DFT results

CaPtAs$_{2}$O$_{8}$ in No. 12, +2% isotropic strain within the (001) plane
functional: DFT (PBEsol)
strain energy: 3.645 meV atom⁻¹
direction-averaged in-plane stress σ$_{ip}$ (positive for tension): 2.253 GPa

YTaAs in No. 139, under biaxial strain of +2.25% in the (001) plane, other dimensions fixed
functional: HSE06 hybrid DFT
strain energy: 19.60 meV atom⁻¹
direction-averaged in-plane stress σ$_{ip}$ (positive for tension): 6.418 GPa

Ga$_{3}$TeSe$_{2}$ in No. 8, under biaxial strain of +1% in the (001) plane, other dimensions fixed
functional: rVV10
strain energy: 1.162 meV atom⁻¹
direction-averaged in-plane stress σ$_{ip}$ (positive for tension): 0.650 GPa

calcium ferrite-type strontium indate, [001] axis strained uniaxially by +1.2%
functional: DFT (PBEsol)
strain energy: 1.040 meV atom⁻¹
uniaxial stress (+ tensile, − compressive): 2.110 GPa